Formula; Symmetry; Case; Method; Remark; Work function [eV]
BaPt2Al2(100); I4/mmm; 8.5 Å film; HSE; -; 3.33
KCrSeTe(11-20); R3m; 5.9 Å film; r2SCAN+rVV10; -; 3.80
SnSi3CGe3(010); Amm2; 12.3 Å film; r²SCAN; -; 4.80
ordered Mg0.2Cd0.8O; -; film, in (001) orientation,, about 9 Å thick, with Hg for the outermost Cd; vdW-DF3-opt1; doubtful; 5.26
CrCo; Pmma; (001) surface, 17.2 Å film; LDA; -; 4.66
Y2IrNi(010); Amm2; 7.7 Å film; r²SCAN; -; 3.23
CaMg5Cu2(010); Immm; 8.2 Å film; HSE; -; 3.31
HfTaCN(11-20); R-3m; 7.9 Å film; r²SCAN; -; 3.57
Mg7Sn(100); I4/mmm; 11.2 Å film; optB88-vdW; -; 3.31
PbTe3; P4/nmm; (100) surface, 13.4 Å film; GGA-PBEsol; -; 4.46
BaCu2Al; R-3m; (10-10) surface, 12.3 Å film; HSE12; -; 3.09
InGa4Bi(11-20); P6/mmm; 9.5 Å film; r²SCAN; -; 4.08